Computed values

Calculations on MoMn2P12 in C2/c with r2SCAN+rVV10 yield a density of 4.44 g/cm³, an energy above competing phases of 4 meV/atom and a cohesive energy of 4.08 eV/atom.
With optB86b-vdW, we obtain for PdSeO4 in C2/c a density of 4.61 g/cm³ and an energy above competing phases of 152 meV/atom.